DFT results

According to HSE06, Pt$_{2}$GaS$_{3}$ (Cm) has a calculated energy band gap of 0.00 eV.